cubic nickel monoaluminide (NiAl) [Pm-3m], reconfigured defect derived from H substituting for Al by r2SCAN (remark: not checked against measurements; a host atom left its site as it relaxed) → formation energy relative to the most stable H site in the extreme Ni-rich limit, where a native defect has zero formation energy 0.63 eV, formation energy relative to the most stable H site in the extreme Al-rich limit, where a native defect has zero formation energy 2.03 eV, ΔE_f relative to the most stable H site (midpoint chemical potentials) 1.14 eV